Calculated properties

When Ca2BiBr in R-3m is calculated with r²SCAN+rVV10, the net spin moment is 0.0 μB/atom.

When Rh3Y2Ge in R-3m is calculated with r²SCAN, the net spin moment is 0.0 μB/atom.

We ran VASP (PBE, half hole) on a surface made up of H2N–Si–CH2–Si–H dimers and found that its Si 2p chemical shift for the right-hand atom is 0.58 eV.

When monoclinic Y2O3 is calculated with r²SCAN, the net spin moment is 0.0 μB/atom.